the first transition state in the aqueous cleavage of the Si-O bond of Si(CH3)2-O in the ring Si(CH3)2O(SiH2O) (a cluster model of a low-k organosilicate) by H3PO4, 3 further explicit waters, etchant at 1 mol/L, associative path; at this point: Si-O forms by ωB97M-V/SMD//B3LYP-D4 -> bond order (Wiberg) of the Si–O linkage to the departing fragment 0.62, IAO net charge q(Si) of the central atom 1.66 e, IAO charge on the leaving O -0.98 e, Wiberg bond order of the Si–O bond being formed 0.17
third TS of the aqueous Si(OH)2F-OSiH3 + HF reaction (Si-O bond-breaking pathway, cluster model of SiO2), 1 further explicit water, etchant at 1 mol/L, associative path; at this point: Si-O breaks by ωB97M-V/SMD//B3LYP-D4 -> bond order (Wiberg) of the Si–O linkage to the departing fragment 0.19, IAO net charge q(Si) of the central atom 2.02 e, IAO charge on the leaving O -0.88 e